{"formula": "ZrWO₅", "sg": "#107", "case": "at 2.5 GPa", "xc": "LDA", "volume [Å³ per atom]": 19}
{"formula": "FeCo4Ni", "sg": "P3m1", "xc": "PBEsol", "volume [Å³ per atom]": 11}
{"formula": "Pt₄GeSi₃", "sg": "#6", "case": "-1.2% biaxial strain in the (100) plane", "xc": "SevenNet-l3i5 (machine-learned potential)", "volume [Å³ per atom]": 16}
{"formula": "Mo₆NiS₈", "sg": "#148", "case": "at 4 GPa", "xc": "PET-OMat-S (machine-learned potential)", "volume [Å³ per atom]": 17}